Computed values

| Compound | Symmetry | Method | Remark | Mean Fermi velocity [10⁵ m/s] |
|---|---|---|---|---|
| intermetallic V2MoFe | Fm-3m | revTPSS | doubtful | 2.404 |